{"formula": "C vacancy near the interface of SiO2 on 4H-SiC(11-20)", "case": "0.8 Å into the 4H-SiC from interface 2, at a site bonded to 1 O + 3 Si", "xc": "r2SCAN meta-GGA", "remark": "one site in one model; a metastable level in HSE06; the defect moves or rebonds away from this site; the same calculation in HSE06 missed its lab check", "(+2/+1) charge transition level above the VBM of 4H-SiC [eV]": 1.84}